Computed values

compound & symmetry & case & functional & remark & result & experimental value \\
\hline
LaRh$_3$B$_2$ & P6/mmm & neutral antisite La on the Rh sublattice, 36-atom cell & GGA-PBE & - & N(E) within ~0.4 eV of E$_F$ 0.413 states/eV per atom & - \\
Zn$_2$Sn$_2$P$_3$As & C2 & under -1% of biaxial strain in the (010) plane ({100} on the underlying tetragonal axes) & PBEsol+D3(BJ) & - & computed largest energy gap near the Fermi level 0.568 eV; computed electronic gap between occupied and empty levels 0.568 eV & - \\
TaW$_2$Mo(010) & Cmm2 & 4.5 Å film & LDA & - & WF 4.85 eV & - \\
InAlN2 & I-42d & - & rev-vdW-DF2 & doubtful: it includes the strain energy of another functional's geometry & formation energy per atom -0.76 eV/atom & - \\
ordered PbSe$_{0.5}$Te$_{0.5}$ & P-1 & Sb-for-Se substitution, 1 in 8 & GGA-PBEsol & doubtful & substitution energy E$_{sub}$ 1.59 eV & - \\
SnO & Pmn21 & sheet, 1 layer & optB88-vdW & - & IP 5.41 eV & SnO (P4/nmm): ionisation energy 4.65 eV (film, p-type, measured in air, photoelectron spectroscopy in air) \\
BAs (boron monoarsenide) & P6$_3$/mmc & sheet, 1 layer & LDA & - & electron affinity (EA) 4.39 eV & - \\
Be2Cd2HgTe5 & R3m & (11-20) surface, 4.3 Å film & PBE+D3(BJ) & - & computed E$_{gap}$ 2.54 eV & - \\